We ran HSE06 hybrid DFT on the (100) YNi₂Al₂ surface (#139) (t_film = 7.9 Å) and found that its computed band gap is 0.00 eV.
We ran r2SCAN meta-GGA on Vac_Fe[0] (14-fold site) in Fe₄CoAl (#123) (24-atom host supercell) and found that its density of states N(E) averaged over approximately E_F ± 0.4 eV is 0.532 states/eV per atom, its spin polarization near the Fermi level is -41.26 %, its total spin magnetic moment of the cell is 45.54 μ_B and its largest single-site spin moment (m_max) is 2.966 μ_B.
We ran r2SCAN+rVV10 on Mg_Hf in hafnium triselenide (#11) (25% Mg doping) and found that its a-axis lattice constant is 5.449 Å, its unit-cell edge length b is 3.738 Å, its lattice parameter c is 9.783 Å, its mean dopant-site bond length (CN = 8) is 2.988 Å and its ΔV/V (per-atom volumes) is 4.558 %.
When Ti₅MnPt₆ (#71) is calculated with r2SCAN+rVV10, the magnetization M is 0.55 μB/atom.
When Sr_Sc in AlB2-type scandium diboride (12.5% Sr doping) is calculated with HISS, the density of states N(E) averaged over approximately E_F ± 0.4 eV is 0.205 states/eV per atom.
We ran EV93 on Vac_Sr[0] in NaSr₄B₃N₆ (#229) (28-atom host supercell) (remark: doubtful: the moment doesn't fit the electron count, so bands are partly filled on this k-mesh) and found that its total spin magnetic moment of the cell is 1.788 μ_B and its largest single-site spin moment (m_max) is 0.122 μ_B.
We ran HSE06 hybrid DFT on Pb_In in Pt₈In₂P (#65) (1 of 6 replaced) and found that its density of states N(E) averaged over approximately E_F ± 0.4 eV is 0.311 states/eV per atom.
We ran N12 on CaMgAgInSe₄ (#82) and found that its ΔE_f is -0.82 eV/atom.
When Cd_Zn in BaZnPb (#194) (1 of 8 replaced) is calculated with optB88-vdW (remark: doubtful: it includes the strain energy of another functional's geometry), the substitutional energy is -0.10 eV.
We ran rVV10 on Bi_Sb (3-fold site) in Sb₂AsSe₂ (#12) (1 of 12 replaced) and found that its density of states N(E) averaged over approximately E_F ± 0.4 eV is 0.101 states/eV per atom.
We ran HSE06 hybrid DFT on Vac_K[0] (site 1 of 2) in K₂CdPbO₄ (#10) (32-atom supercell, elemental reference states) (remark: doubtful: it includes the strain energy of another functional's geometry) and found that its E_form is 3.72 eV.
When NaHg₂GaO₄ (#121) is calculated with DFT (PBEsol), the V/N is 15.3 A^3/atom.
We ran HSE06 hybrid DFT on a free-standing 2D crystal of Hf₂TiS₆ and found that its ionization potential is 6.85 eV.
We ran WC on the (001) V₃Ru surface (#63) (t_film = 6.3 Å) and found that its density of states N(E) averaged over approximately E_F ± 0.2 eV is 1.318 states/eV per atom.
We ran r2SCAN meta-GGA on the (001) YGaF₆ surface (#225) (t_film = 4.1 Å) and found that its computed minimum direct band gap is 5.198 eV.
When Li substituting for Ga in β-GaSe (P63/mmc) (1 in 16) is calculated with rVV10 (remark: doubtful), the substitutional energy is 0.35 eV.